Simulation summary

SiO2 on the polar faces of 4H-SiC (model 4), added N atom (bonded to 2 H at 1.01 Å and 1 C at 1.30 Å; 0.5 Å into the amorphous SiO2 from the interface at the Si face (0001) of 4H-SiC) at a regular C-C bond with added NH (charge +1; spin moment 1 μB; 0.1 Å into the 4H-SiC from the interface at the Si face (0001) of 4H-SiC) in a stack
functional: HSE06
remark: one small model of the interface; a bond of the stack has broken; the named bond stays whole, and another breaks
intrinsic-atomic-orbital (IAO) charge of N (ground state): -0.40 e